Computed values

Within r²SCAN, an extra O atom in amorphous Ti42Si8N50 (mean over cells) (remark: not checked against measurements; the glass itself settled at a site, which makes this unsure; a saddle's energy may be too low, if the glass itself settled; a most stable site has a host atom moved to another place, and a lower one may have been missed; a learned potential made the glass) is found to have a zero-point correction to the activation energy of diffusion of -0.03 eV.